Computed values

- iron monoaluminide (FeAl) (Imma): r²SCAN magnetization M 1.09 μB/atom
- ordered Mg0.4Cd0.2Zn0.4S (I-4m2), (100) surface plane, 7.8-Å-thick slab: GGA-PBEsol calculated minimum direct band gap 2.377 eV
- Cl6RbV (C2/m): r²SCAN calculated minimum direct band gap 1.044 eV
- As6Ga7P (Cm), neutral vacancy on the gallium sublattice (site 4 of 7), supercell size: 42 atoms: r²SCAN average outward displacement of the defect's nearest neighbors -0.216 angstrom, maximum host-atom displacement 0.254 angstrom
- Pt9Sn2Zn (P4/mmm), lead atom occupying a tin lattice site, substitution level 1/8: r²SCAN a-axis lattice constant 3.986 angstrom, cell length c 11.97 angstrom, average bond length at the dopant site (12 nearest neighbors) 2.884 angstrom, relative change in mean atomic volume 0.469 %
- I4MgV, neutral vacancy on the iodine sublattice (next to 2 Mg and 1 V) in a sheet, supercell size: 36 atoms: HSE ionization potential 4.25 eV
- BaO6SbTa (P312): HSE bulk modulus K 95 GPa
- CuS2Sr (Cmcm), (001) surface plane, 9.0-Å-thick slab: r2SCAN+SOC ionization potential 4.91 eV
- OSc6Sn2 (P-3m1), (0001) surface plane, 20.4-Å-thick slab: LDA (remark: doubtful: it includes the strain energy of another functional's geometry) surface energy σ 1.55 J/m²
- IrNiSi (P4/nmm): TM density of states N(E) averaged over approximately E_F ± 0.2 eV 0.791 states/eV per atom
- Al3CoIr2Rh3Ti3 (Imm2): r²SCAN density of states N(E) averaged over approximately E_F ± 0.4 eV 0.386 states/eV per atom, shear modulus (VRH average) 110.8 GPa, E_VRH 285.2 GPa, energy of mixing ΔE_mix (reference states: TiIrRhAl and TiCoRhAl, both in space group I-4m2) 27.44 meV atom⁻¹, VRH Poisson's ratio 0.287, aggregate compressional wave velocity V_P 6.153 km s⁻¹
- uranium oxide selenide (UOSe) (P4/nmm): PBEsol+U magnetization M 0.67 μB/atom
- Ga2SeS (Pm), sheet, 1 layer: HSE12s ionization potential 6.58 eV
- ordered Zr0.5Ti0.5PtSi (R3m), neutral vacancy on the platinum sublattice (next to 4 Si, 1 Ti and 3 Zr), supercell size: 24 atoms: HSE calculated largest energy gap near the Fermi level 1.010 eV, calculated energy separation between the highest filled and lowest empty states 1.010 eV
- C2MoTa (P-3m1), boron atom occupying a carbon lattice site, substitution level 1/18: GGA-PBEsol density of states N(E) averaged over approximately E_F ± 0.4 eV 0.583 states/eV per atom
- Ag2AlMo12Pt (P2/m), neutral molybdenum-on-silver antisite defect (site 1 of 2), pure-element reservoirs, 32-atom supercell: r²SCAN formation energy -1.29 eV
- AlGa3N6Sc2 (C2/m), (100) surface plane, 13.6-Å-thick slab: HISS+SOC ionization potential 4.94 eV
- IrPtSi2Zr2 (Pmn2_1): r²SCAN density of states N(E) averaged over approximately E_F ± 0.4 eV 0.461 states/eV per atom
- Al2AsGaP2 (Imm2), (010) surface plane, 7.8-Å-thick slab: SevenNet-0+D3(BJ) (machine-learned potential) surface energy σ 0.99 J/m²
- Ca2Rh4NiB4 (Fmmm), Zr substituting for Ca, 1 in 8: vdW-DF2 density of states N(E) averaged over approximately E_F ± 0.4 eV 0.258 states/eV per atom
- CoNi4Sc5 (P4/mmm), (110) surface plane, 4.4-Å-thick slab: MACE-MPA-0 (machine-learned potential) surface energy σ 1.10 J/m²
- Ba3PoSe2 (P-3m1), (10-10) surface plane, 4.1-Å-thick slab: r²SCAN ionization potential 3.63 eV
- Ag8Ni (I4/mmm): EAM (force field) average volume per atom 16.6 A^3/atom
- AuCu2InS4 (I-42m), neutral Au vacancy, 32-atom cell, from the pure elements: HSE (remark: doubtful: it includes the strain energy of another functional's geometry) formation energy 1.41 eV
- Sc5Ga2N7 (C2/m), (001) surface, 13.7 Å film: r2SCAN+SOC surface energy σ 2.07 J/m²
- N2Sc3 (P-3m1), neutral interstitial hydrogen, supercell size: 35 atoms: r²SCAN density of states N(E) averaged over approximately E_F ± 0.4 eV 0.411 states/eV per atom
- Ra2LaOsO6 (Fm-3m): r²SCAN (remark: not the ground state) formation energy -2.63 eV/atom
- Mo4Ta3 (R-3m), (10-11) surface plane, 11.4-Å-thick slab: r²SCAN density of states N(E) averaged over approximately E_F ± 0.2 eV 0.721 states/eV per atom
- La16Mg9Y2 (C2/m), dopants close together: BEEF-vdW (remark: doubtful: it includes the strain energy of another functional's geometry) pair interaction energy E_int (negative values indicate attraction) -0.008 eV
- CaIn3Sc2 (P4/mmm): HSE calculated band gap 0.00 eV
- monoclinic tungsten diphosphide, neutral interstitial copper, supercell size: 36 atoms: HISS (remark: doubtful: the average over energy may be far from the value at the Fermi level itself, and can even change the other way) density of states N(E) averaged over approximately E_F ± 0.4 eV 0.177 states/eV per atom
- PdSn (Pnma), (110) surface, 6.6 Å film: GGA-PBEsol density of states N(E) averaged over approximately E_F ± 0.2 eV 0.517 states/eV per atom